N on O's site with added H near the interface of amorphous Al2O3 on β-Ga2O3(-201), depth 1.1 Å in β-Ga₂O₃ (from interface 1) by DFT-r2SCAN (remark: one site in one model; the passivant doesn't stay bonded at the defect; includes a wider rearrangement of the stack; not checked against measurements) → binding energy (positive if bound) relative to interstitial H 4.3 Å into the β-Ga2O3 (Fermi level at the VBM of β-Ga2O3) 0.53 eV